1. amorphous InGaZnO4 of low density (4.75 g/cm³), O atom (bonded to 1 In, 1 Ga and 1 Zn; 3.47 Å from the defect) at an O vacancy (charge 0; the missing O was bonded to 1 In, 1 Ga and 1 Zn; nearest metals Ga at 1.5 Å, In at 1.9 Å, Zn at 2.2 Å, Ga at 3.3 Å and Ga at 3.4 Å): r²SCAN (remark: not checked against measurements; a learned potential made the glass; with the core hole its sign may differ) initial-state chemical shift of the O 1s binding energy from its mean in the defect-free film 0.13 eV, initial-state O 1s core-level shift (CLS) from the same atom's binding energy in the pristine structure -0.02 eV
2. amorphous indium-zinc oxide (2:1 In:Zn), O atom (bonded to 2 In and 1 Zn; 3.32 Å from the defect) at an O vacancy holding one H (charge -1; as H on metal; the missing O was bonded to 3 In; nearest metals In at 2.0 Å, In at 2.0 Å, In at 2.2 Å, In at 3.3 Å and In at 3.8 Å): r²SCAN (remark: not checked against measurements; a learned potential made the glass; the structure isn't a minimum in HSE06; it may ionize in a larger cell; metals trap two of the electrons, and in HSE06 such forms are almost never as stable as charge +1; includes a lasting rearrangement of the glass; without the cell's charged background, about 0.2 eV higher per unit of positive charge; with the core hole its sign may differ) initial-state chemical shift of the O 1s binding energy from its mean in the defect-free film -0.63 eV, initial-state O 1s core-level shift (CLS) from the same atom's binding energy in the pristine structure -0.18 eV
3. amorphous mixed oxide of indium, gallium and zinc in the atomic proportions 5:1:3, O atom (bonded to 1 Ga and 2 Zn; 1.67 Å from the defect) at interstitial H (charge -1; as a hydroxyl; nearest metals Zn at 2.4 Å, In at 2.6 Å, Zn at 2.6 Å, In at 2.7 Å and Zn at 2.9 Å): r²SCAN (remark: not checked against measurements; a learned potential made the glass; it may ionize in a larger cell; metals trap two of the electrons, and in HSE06 such forms are almost never as stable as charge +1; includes a lasting rearrangement of the glass; without the cell's charged background, about 0.2 eV higher per unit of positive charge; with the core hole its sign may differ) initial-state chemical shift of the O 1s binding energy from its mean in the defect-free film 0.10 eV, initial-state O 1s core-level shift (CLS) from the same atom's binding energy in the pristine structure 0.23 eV
4. amorphous indium-gallium oxide (3:1 In:Ga), O atom (bonded to 4 In; 2.64 Å from the defect) at interstitial H (charge -1; as H on metal; nearest metals In at 1.9 Å, In at 2.0 Å, In at 3.2 Å, In at 3.4 Å and In at 3.5 Å): r²SCAN (remark: not checked against measurements; a learned potential made the glass; usually not the lowest form at this charge; without the cell's charged background, about 0.2 eV higher per unit of positive charge; with the core hole its sign may differ) initial-state chemical shift of the O 1s binding energy from its mean in the defect-free film -0.01 eV, initial-state O 1s core-level shift (CLS) from the same atom's binding energy in the pristine structure -0.18 eV
5. amorphous In2O3, O atom (neighbours In at 2.09 Å (which has 6 O), In at 2.15 Å (5 O), In at 2.17 Å (5 O), In at 2.22 Å (6 O)), defect-free, quenched sample 4: r²SCAN (remark: not checked against measurements; a learned potential made the glass) initial-state chemical shift of the O 1s binding energy from its mean in the defect-free film 0.03 eV
6. amorphous mixed oxide of indium, gallium and zinc in the atomic proportions 3:1:1, O atom (bonded to 1 Ga and 2 Zn; to 1 In, 1 Ga and 2 Zn without the defect; 3.01 Å from the defect) at an O vacancy (charge 0; the missing O was bonded to 2 In and 1 Zn; nearest metals In at 1.7 Å, Zn at 1.8 Å, In at 1.9 Å, In at 3.3 Å and Zn at 3.3 Å): r²SCAN (remark: not checked against measurements; a learned potential made the glass; it may ionize in a larger cell; includes a lasting rearrangement of the glass; with the core hole its sign may differ) initial-state chemical shift of the O 1s binding energy from its mean in the defect-free film -0.30 eV, initial-state O 1s core-level shift (CLS) from the same atom's binding energy in the pristine structure -0.31 eV
7. amorphous indium-zinc oxide (1:3 In:Zn), O atom (bonded to 2 In and 2 Zn; 3.42 Å from the defect) at an O vacancy (charge +2; the missing O was bonded to 1 In and 3 Zn; nearest metals In at 2.1 Å, Zn at 2.3 Å, Zn at 2.7 Å, Zn at 3.1 Å and Zn at 3.2 Å): r²SCAN (remark: not checked against measurements; a learned potential made the glass; without the cell's charged background, about 0.2 eV higher per unit of positive charge; with the core hole its sign may differ) initial-state chemical shift of the O 1s binding energy from its mean in the defect-free film 0.27 eV, initial-state O 1s core-level shift (CLS) from the same atom's binding energy in the pristine structure 0.10 eV
8. amorphous mixed oxide of indium, gallium and zinc in the atomic proportions 1:4:1, O atom (bonded to 2 In and 1 Ga; 3.02 Å from the defect) at interstitial H (charge -1; as H on metal; nearest metals In at 1.9 Å, In at 2.0 Å, Zn at 2.8 Å, In at 2.9 Å and Ga at 3.2 Å): r²SCAN (remark: not checked against measurements; a learned potential made the glass; usually not the lowest form at this charge; without the cell's charged background, about 0.2 eV higher per unit of positive charge; with the core hole its sign may differ) initial-state chemical shift of the O 1s binding energy from its mean in the defect-free film -0.54 eV, initial-state O 1s core-level shift (CLS) from the same atom's binding energy in the pristine structure -0.01 eV
9. amorphous mixed oxide of indium, gallium and zinc in the atomic proportions 2:1:1, O atom (bonded to 3 In and 1 Ga; 2.62 Å from the defect) at interstitial H (charge +1; as a hydroxyl; nearest metals Zn at 2.2 Å, Ga at 2.4 Å, Zn at 2.4 Å, In at 2.6 Å and In at 2.8 Å): r²SCAN (remark: not checked against measurements; a learned potential made the glass; without the cell's charged background, about 0.2 eV higher per unit of positive charge; with the core hole its sign may differ) initial-state chemical shift of the O 1s binding energy from its mean in the defect-free film -0.16 eV, initial-state O 1s core-level shift (CLS) from the same atom's binding energy in the pristine structure 0.15 eV
10. amorphous mixed oxide of indium, gallium and zinc in the atomic proportions 1:3:2, O atom (bonded to 1 In and 2 Ga; 3.19 Å from the defect) at interstitial H (charge -1; as a hydroxyl; nearest metals Ga at 2.4 Å, Zn at 2.7 Å, Ga at 2.9 Å, In at 3.1 Å and In at 3.2 Å): r²SCAN (remark: not checked against measurements; a learned potential made the glass; metals trap two of the electrons, and in HSE06 such forms are almost never as stable as charge +1; includes a lasting rearrangement of the glass; without the cell's charged background, about 0.2 eV higher per unit of positive charge; with the core hole its sign may differ) initial-state chemical shift of the O 1s binding energy from its mean in the defect-free film 0.05 eV, initial-state O 1s core-level shift (CLS) from the same atom's binding energy in the pristine structure -0.01 eV
11. amorphous mixed oxide of indium, gallium and zinc in the atomic proportions 1:2:1, O atom (bonded to 2 In and 1 Ga; to 1 In, 1 Ga and 1 Zn without the defect; 2.47 Å from the defect) at interstitial H (charge -1; as a hydroxyl; nearest metals In at 2.6 Å, Ga at 2.6 Å, In at 2.6 Å, Ga at 2.9 Å and Ga at 3.3 Å): r²SCAN (remark: not checked against measurements; a learned potential made the glass; metals trap two of the electrons, and in HSE06 such forms are almost never as stable as charge +1; includes a lasting rearrangement of the glass; without the cell's charged background, about 0.2 eV higher per unit of positive charge; with the core hole its sign may differ) initial-state chemical shift of the O 1s binding energy from its mean in the defect-free film -0.72 eV, initial-state O 1s core-level shift (CLS) from the same atom's binding energy in the pristine structure -0.71 eV
12. amorphous gallium-zinc oxide (1:1 Ga:Zn), O atom (bonded to 2 Ga and 1 Zn; 3.89 Å from the defect) at interstitial H (charge -1; as a hydroxyl; nearest metals Ga at 2.5 Å, Ga at 2.5 Å, Zn at 2.5 Å, Zn at 2.6 Å and Zn at 2.8 Å): r²SCAN (remark: not checked against measurements; a learned potential made the glass; metals trap two of the electrons, and in HSE06 such forms are almost never as stable as charge +1; without the cell's charged background, about 0.2 eV higher per unit of positive charge; with the core hole its sign may differ) initial-state chemical shift of the O 1s binding energy from its mean in the defect-free film -0.01 eV, initial-state O 1s core-level shift (CLS) from the same atom's binding energy in the pristine structure -0.09 eV
13. amorphous mixed oxide of indium, gallium and zinc in the atomic proportions 4:1:1, O atom (neighbours Ga at 1.91 Å (which has 3 O), In at 2.20 Å (6 O), In at 2.22 Å (5 O), In at 2.31 Å (6 O); 2.61 Å from the defect) at an O vacancy holding one H (charge -1; as H on metal; the missing O was bonded to 2 In and 1 Ga; nearest metals In at 1.7 Å, In at 1.8 Å, In at 2.1 Å, In at 3.0 Å and In at 3.6 Å): r²SCAN (remark: not checked against measurements; a learned potential made the glass; it may ionize in a larger cell; metals trap two of the electrons, and in HSE06 such forms are almost never as stable as charge +1; without the cell's charged background, about 0.2 eV higher per unit of positive charge; with the core hole its sign may differ) initial-state chemical shift of the O 1s binding energy from its mean in the defect-free film 0.32 eV, initial-state O 1s core-level shift (CLS) from the same atom's binding energy in the pristine structure 0.38 eV
14. amorphous Ga2O3, O atom (bonded to 3 Ga; 2.88 Å from the defect) at an O vacancy holding one H (charge -1; as H on metal; the missing O was bonded to 3 Ga; nearest metals Ga at 1.3 Å, Ga at 1.8 Å, Ga at 2.5 Å, Ga at 3.0 Å and Ga at 3.1 Å): r²SCAN (remark: not checked against measurements; a learned potential made the glass; metals trap two of the electrons, and in HSE06 such forms are almost never as stable as charge +1; without the cell's charged background, about 0.2 eV higher per unit of positive charge; with the core hole its sign may differ) initial-state chemical shift of the O 1s binding energy from its mean in the defect-free film 0.58 eV, initial-state O 1s core-level shift (CLS) from the same atom's binding energy in the pristine structure 0.29 eV
15. amorphous gallium-zinc oxide (1:2 Ga:Zn), O atom (bonded to 4 Zn; 3.27 Å from the defect) at an O vacancy (charge 0; the missing O was bonded to 2 Ga and 1 Zn; nearest metals Ga at 1.5 Å, Ga at 1.6 Å, Zn at 2.0 Å, Zn at 2.7 Å and Zn at 3.6 Å): r²SCAN (remark: not checked against measurements; a learned potential made the glass; with the core hole its sign may differ) initial-state chemical shift of the O 1s binding energy from its mean in the defect-free film 0.29 eV, initial-state O 1s core-level shift (CLS) from the same atom's binding energy in the pristine structure 0.20 eV
16. amorphous In-Ga-Zn oxide (In:Ga:Zn = 2:1:3), O atom (bonded to 2 In, 1 Ga and 1 Zn; 2.99 Å from the defect) at an O vacancy holding one H (charge +1; as H on metal; the missing O was bonded to 1 In, 2 Ga and 1 Zn; nearest metals Ga at 1.8 Å, Zn at 2.0 Å, Ga at 2.3 Å, In at 2.6 Å and In at 3.3 Å): r²SCAN (remark: not checked against measurements; a learned potential made the glass; without the cell's charged background, about 0.2 eV higher per unit of positive charge; with the core hole its sign may differ) initial-state chemical shift of the O 1s binding energy from its mean in the defect-free film 0.33 eV, initial-state O 1s core-level shift (CLS) from the same atom's binding energy in the pristine structure 0.09 eV
17. amorphous mixed oxide of indium, gallium and zinc in the atomic proportions 10:1:1, O atom (bonded to 4 In; 2.97 Å from the defect) at an O vacancy holding one H (charge -1; as H on metal; the missing O was bonded to 2 In and 1 Ga; nearest metals Ga at 2.0 Å, In at 2.7 Å, In at 3.0 Å, In at 3.1 Å and In at 3.4 Å): r²SCAN (remark: not checked against measurements; a learned potential made the glass; it may ionize in a larger cell; metals trap two of the electrons, and in HSE06 such forms are almost never as stable as charge +1; includes a lasting rearrangement of the glass; without the cell's charged background, about 0.2 eV higher per unit of positive charge; with the core hole its sign may differ) initial-state chemical shift of the O 1s binding energy from its mean in the defect-free film 0.38 eV, initial-state O 1s core-level shift (CLS) from the same atom's binding energy in the pristine structure 0.35 eV
18. amorphous indium-zinc oxide (1:1 In:Zn), O atom (bonded to 2 In and 2 Zn; 3.42 Å from the defect) at an O vacancy holding one H (charge +1; as H on metal; the missing O was bonded to 2 In and 1 Zn; nearest metals Zn at 1.9 Å, In at 1.9 Å, In at 2.1 Å, Zn at 3.4 Å and Zn at 3.5 Å): r²SCAN (remark: not checked against measurements; a learned potential made the glass; without the cell's charged background, about 0.2 eV higher per unit of positive charge; with the core hole its sign may differ) initial-state chemical shift of the O 1s binding energy from its mean in the defect-free film 0.31 eV, initial-state O 1s core-level shift (CLS) from the same atom's binding energy in the pristine structure 0.25 eV
19. amorphous mixed oxide of indium, gallium and zinc in the atomic proportions 3:1:2, O atom (bonded to 1 Ga and 3 Zn; to 1 Ga and 2 Zn without the defect; 3.69 Å from the defect) at an O vacancy holding one H (charge +1; as H on metal; the missing O was bonded to 1 In and 3 Zn; nearest metals Zn at 2.0 Å, In at 2.1 Å, Zn at 2.4 Å, Zn at 2.5 Å and Zn at 3.4 Å): r²SCAN (remark: not checked against measurements; a learned potential made the glass; without the cell's charged background, about 0.2 eV higher per unit of positive charge; with the core hole its sign may differ) initial-state chemical shift of the O 1s binding energy from its mean in the defect-free film 0.56 eV, initial-state O 1s core-level shift (CLS) from the same atom's binding energy in the pristine structure 0.43 eV
20. amorphous indium-gallium oxide (2:1 In:Ga), O atom (bonded to 3 In; 2.93 Å from the defect) at an O vacancy (charge +2; the missing O was bonded to 2 In and 1 Ga; nearest metals Ga at 1.8 Å, In at 2.5 Å, In at 2.6 Å, In at 2.9 Å and In at 3.4 Å): r²SCAN (remark: not checked against measurements; a learned potential made the glass; includes a lasting rearrangement of the glass; without the cell's charged background, about 0.2 eV higher per unit of positive charge; with the core hole its sign may differ) initial-state chemical shift of the O 1s binding energy from its mean in the defect-free film -0.10 eV, initial-state O 1s core-level shift (CLS) from the same atom's binding energy in the pristine structure 0.28 eV
21. amorphous mixed oxide of indium, gallium and zinc in the atomic proportions 2:2:1, O atom (bonded to 3 In; 2.62 Å from the defect) at interstitial H (charge -1; as H on metal; nearest metals In at 1.8 Å, In at 1.9 Å, Ga at 2.7 Å, Ga at 3.2 Å and In at 3.4 Å): r²SCAN (remark: not checked against measurements; a learned potential made the glass; usually not the lowest form at this charge; without the cell's charged background, about 0.2 eV higher per unit of positive charge; with the core hole its sign may differ) initial-state chemical shift of the O 1s binding energy from its mean in the defect-free film -0.72 eV, initial-state O 1s core-level shift (CLS) from the same atom's binding energy in the pristine structure -0.27 eV
22. amorphous mixed oxide of indium, gallium and zinc in the atomic proportions 4:2:3, O atom (bonded to 1 Ga and 3 Zn; 3.37 Å from the defect) at interstitial H (charge +1; as a hydroxyl; nearest metals Ga at 2.4 Å, Zn at 2.5 Å, In at 2.5 Å, Zn at 2.7 Å and In at 2.7 Å): r²SCAN (remark: not checked against measurements; a learned potential made the glass; without the cell's charged background, about 0.2 eV higher per unit of positive charge; with the core hole its sign may differ) initial-state chemical shift of the O 1s binding energy from its mean in the defect-free film 0.16 eV, initial-state O 1s core-level shift (CLS) from the same atom's binding energy in the pristine structure 0.03 eV
23. amorphous In-Ga-Zn oxide (In:Ga:Zn = 1:1:4), O atom (bonded to 1 Ga and 3 Zn; 2.70 Å from the defect) at an O vacancy (charge 0; the missing O was bonded to 1 In, 1 Ga and 2 Zn; nearest metals Ga at 1.6 Å, Zn at 1.7 Å, In at 2.4 Å, Zn at 2.6 Å and Zn at 3.3 Å): r²SCAN (remark: not checked against measurements; a learned potential made the glass; with the core hole its sign may differ) initial-state chemical shift of the O 1s binding energy from its mean in the defect-free film 0.00 eV, initial-state O 1s core-level shift (CLS) from the same atom's binding energy in the pristine structure -0.04 eV